DFT results

Within r²SCAN, an interstitial nickel atom in 4H-SiC (M_tot = 2 μ_B at q = +2, M_tot = 1 μ_B at q = +1, metastable state at q = +1) (remark: such energies were too low in their lab check) is found to have a photon energy of vertical emission on electron capture at charge +2, if radiative of 1.88 eV and a vertical photoionisation energy for hole release from charge state +2 of 0.72 eV.

Within HISS, an interstitial iridium atom in wurtzite GaN (spin magnetic moments of 0 and 1 μB in charge states +1 and 0, respectively) (remark: a lower electronic state was found; such values missed their lab check) is found to have a photon energy of vertical emission on electron capture at charge +1, if radiative of 0.50 eV, a vertical photoionization energy for electron emission from charge state 0 of 2.93 eV, a classical (Franck-Condon) emission energy for radiative hole capture at charge 0 of 1.12 eV and a vertical photoionisation energy for hole release from charge state +1 of 3.55 eV.

Interstitial Ag in β-Si3N4 in P63/m (net spin 0 μB at charge +1 and 1 μB at charge 0) was studied in r²SCAN (remark: such energies were too low in their lab check), where its photon energy of vertical emission on electron capture at charge +1, if radiative equals 0.41 eV, its vertical photoionization energy for electron emission from charge state 0 equals 2.05 eV, its classical (Franck-Condon) emission energy for radiative hole capture at charge 0 equals 2.94 eV and its vertical photoionisation energy for hole release from charge state +1 equals 4.57 eV.

As on O's site in monoclinic HfO2 in P21/c (on the O site with 4 Hf neighbours at a mean 2.20 Å, net spin 1 μB at charge +4 and 0 μB at charge +3) was studied in r²SCAN (remark: it has rearranged away from the named sites; one charge is never the lowest (negative U); such energies were too low in their lab check), where its photon energy of vertical emission on electron capture at charge +4, if radiative equals 2.90 eV and its vertical photoionization energy for electron emission from charge state +3 equals 4.58 eV.

A substitutional antimony atom next to an interstitial chlorine atom in c-Si (M_tot = 1 μ_B at q = +1, M_tot = 0 μ_B at q = 0, metastable state at q = +1) was studied in r²SCAN (remark: it has rearranged away from the named sites; one charge is never the lowest (negative U); the pair isn't bound at some charges; such energies were too low in their lab check), where its photon energy of vertical emission on electron capture at charge +1, if radiative equals 0.42 eV, its vertical photoionization energy for electron emission from charge state 0 equals 0.69 eV, its classical (Franck-Condon) emission energy for radiative hole capture at charge 0 equals 0.09 eV and its vertical photoionisation energy for hole release from charge state +1 equals 0.36 eV.

A sulfur-on-oxygen substitution in m-ZrO2 (O site with Zr coordination number 3 and average bond distance 2.09 Å, supercell moment 1 μB for charge +1, 0 μB for charge 0) was studied in HSE (remark: it has rearranged away from the named sites; one charge is never the lowest (negative U); the host also self-traps holes; such energies were too low in their lab check), where its classical (Franck-Condon) emission energy for radiative hole capture at charge 0 equals 0.57 eV and its vertical photoionisation energy for hole release from charge state +1 equals 3.05 eV.

Within r²SCAN, a tin-on-silicon substitution next to an oxygen vacancy in quartz (SiO2) in No. 154 (spin magnetic moments of 1 and 0 μB in charge states +1 and 0, respectively) (remark: one charge is never the lowest (negative U); such energies were too low in their lab check) is found to have a photon energy of vertical emission on electron capture at charge +1, if radiative of 3.30 eV and a vertical photoionisation energy for hole release from charge state +1 of 3.31 eV.

Within HSE, Cu on C's site in C in Fd-3m (net spin 2 μB at charge -1 and 1 μB at charge -2) (remark: such energies were too low in their lab check) is found to have a photon energy of vertical emission on electron capture at charge -1, if radiative of 1.15 eV, a vertical photoionization energy for electron emission from charge state -2 of 1.45 eV, a classical (Franck-Condon) emission energy for radiative hole capture at charge -2 of 3.85 eV and a vertical photoionisation energy for hole release from charge state -1 of 4.14 eV.